First-principles data

| Formula | Case | Method | Remark | Result |
|---|---|---|---|---|
| dissociation of adsorbed AlH(CH₃) into adsorbed Al(CH₃) and an adsorbed H atom on Al-terminated γ-TiAl(110) | - | r²SCAN+rVV10//rev-vdW-DF2 | this method puts whole depositions too far uphill; the slab's lower magnetic state isn't used | reaction energy at infinite separation of the adsorbed species -0.59 eV |
| β-Si3N4(0001) with 6.0 NH2 and 6.0 NH per nm² | band of the rock of NH2 bonded to Si (5 modes per cell) at the reacting site before the step N-H* + Hf(NEtMe)4 → N-Hf(NEtMe)3* + HNEtMe, 1.5 nm² cell | r²SCAN+rVV10 | not checked against measurements | per-cell infrared absorption intensity for light polarized normal to the surface 7.8 km/mol |
| hydroxylated (-111) surface of monoclinic ZrO₂ with 4.5 bridging OH groups per nm² | F atom (in C5HF6O2; bonded to C; one of 6 alike) of reacted hexafluoroacetylacetone (enol) (split into C5HF6O2 (on Zr) and H (on O)), at a coverage of 0.75/nm² | HSE06 ΔSCF on r²SCAN+rVV10 geometries | its lab check passed, but had no case like this; other products may be lower | F 1s binding energy (referenced to the vacuum level of the adsorbate-free surface, calibrated to one measured line) 693.33 eV |
| an O vacancy in amorphous In2O3 | mean over 12 sites with 4 In around the O site | HSE06 | a learned potential made the glass; not checked against measurements; the RPA puts such levels lower in energy; leaves out sites that trap nothing; some of its traps are shallow in r2SCAN, and may ionise in a larger cell | ε(+2/0) below the CBM, with both charge states at the same site -0.43 eV |
| otherwise uncovered Si₀.₅Ge₀.₅(001)-2×1, commensurate with the silicon lattice at −2.0% strain | reaction GeH2* → GeH* + H* (decomposition of an adsorbed fragment; the group's H moves to a surface Si atom that is two bonds from its site) bridging the two atoms of one dimer (Si and Si), cell cross-section 2.36 nm² parallel to the surface | HSE06-D3(BJ)//r²SCAN+rVV10 | not checked against measurements; one random arrangement of the alloy | reaction energy -0.05 eV; ΔE to the best-site product found -0.23 eV |
| clean molybdenum (110) surface | reaction MoO2Cl2 → MoOCl2* + O* at a full inhibitor layer of acetylacetone (enol) (bound by Hacac → C5H7O2* + ½ H2; 3.3 per nm²), 1.54 nm² surface unit cell, gas-phase pressure of 10 Pa | transition-state theory on rev-vdW-DF2//r²SCAN+rVV10 | not checked against measurements; from a constrained structure, not a true saddle; the inhibitors move aside, over an unknown barrier; the top may be a constrained point on the way into the layer; with estimated vibrations | log10(k_−1/s⁻¹) for the reverse step at 400 °C -0.1 |
| (101) face of alpha-cristobalite SiO₂ carrying 4.9 hydroxyls per square nanometre as single silanols | O atom (in a molecule with no bond to the surface; bonded to C; accepting 2 H bonds from O) of intact adsorbed CF3COOH, at a coverage of 0.61/nm² | PBEsol ΔSCF on r²SCAN+rVV10 geometries | not checked against measurements | O 1s XPS chemical shift referenced to the O atom bonded to C in the free CF₃COOH molecule -0.59 eV |
| alpha-TiCr₂ | r²SCAN geometry | LAK + Boltzmann transport with a constant mean free path | the same calculation in r2SCAN missed its lab check; the mean Hall coefficient's sign depends on the scattering that is assumed | ordinary Hall coefficient for ωcτ ≪ 1 at 295 K (RH < 0 for electrons) -2.34 ×10⁻¹⁰ m³/C |